compound; symmetry; functional; L* value; a* value; b* (CIELAB color); CIELAB chroma C*
Sc3TeS; P21/m; r2SCAN meta-GGA; 72; 0.00; 9; 9
CaAsP2; P-1; r2SCAN meta-GGA; 67; 0.00; -2; 2
trigonal Pd2AuSn2; P3m1; r2SCAN meta-GGA; 83; 1; 9; 9
hexagonal La3RhAl3Ge2; P-62m; r2SCAN meta-GGA; 77; -1; 2; 2
monoclinic NaGe6As6; C2/m; r2SCAN meta-GGA; 66; 0.00; -5; 5
CaTaAs2; R-3m; r2SCAN meta-GGA; 64; 9; 1; 9
cubic Sr3InN; Pm-3m; r²SCAN+rVV10; 56; 5; -1; 5
trigonal Ti3VAl2C2; P3m1; r2SCAN meta-GGA; 73; 0.00; -1; 1
rhombohedral V3Mn3Si2; R32; r2SCAN meta-GGA; 81; -1; 1; 1
orthorhombic LaRh5Si2; Immm; r2SCAN meta-GGA; 80; 0.00; 2; 2
Sr2NiIrGa4; Amm2; r2SCAN meta-GGA; 78; 2; 17; 17
orthorhombic Yb2CdSb2; Cmc21; r²SCAN+rVV10; 68; 0.00; -10; 10
PdH; Fm-3m; r2SCAN meta-GGA; 77; 2; 11; 12
Y2Pt4Ga3Ge; P-4m2; r2SCAN meta-GGA; 80; -2; 14; 14
cubic Ta3Nb; Fm-3m; r2SCAN meta-GGA; 70; 7; -5; 9
orthorhombic LaZn2Ga5; Immm; r2SCAN meta-GGA; 88; 0.00; 2; 2
Sn5Sb4As; I4/mmm; r²SCAN+rVV10; 93; 0.00; -1; 1
tetragonal La4PdGe2; I-42d; r2SCAN meta-GGA; 76; 1; 2; 3
orthorhombic Mg2AgAl; Cmcm; r2SCAN meta-GGA; 91; 0.00; -1; 1
Ni2GaAl; P4/mmm; r2SCAN meta-GGA; 67; -1; -10; 10
Ta3CAs; Cmcm; r2SCAN meta-GGA; 75; 3; 0.00; 3
CaCo2Ga9; P6/mmm; r2SCAN meta-GGA; 82; -1; 2; 2
tetragonal Ba2RuAuN; P4/mmm; r²SCAN+rVV10; 74; 0.00; 12; 12
orthorhombic Y2AsO; Pmmn; r2SCAN meta-GGA; 58; -5; -1; 5